DFT results

Calculations on the gas-phase dissociative ionization e⁻ + GeMe3(iPr) → GeMe3⁺ + iPr + 2 e⁻ with PBE0-D3(BJ)//ωB97X-D3(BJ) (remark: not checked against measurements) yield a thermochemical onset at 0 K of 9.26 eV.

With r2SCAN, we obtain for a Ga atom (with a share of the trapped electrons; neighbours O at 1.88, 1.89 and 1.95 Å; nearest metal Ga at 2.77 Å; 1.53 Å from the defect) at an O vacancy (charge 0; the missing O was bonded to 2 In and 2 Ga; nearest metals Ga at 1.5 Å, Ga at 1.9 Å, In at 2.4 Å, In at 2.5 Å and Zn at 3.5 Å) in non-crystalline In–Ga–Zn oxide with [In]:[Ga]:[Zn] = 4:2:3 (remark: not checked against measurements; a learned potential made the glass; it may ionize in a larger cell; with the core hole its sign may differ) an initial-state contribution to the Ga 1s binding energy shift from the average over Ga atoms in the defect-free film of 0.22 eV and a ΔE_B(Ga 1s, initial state) with respect to the same site in the defect-free cell of 0.09 eV.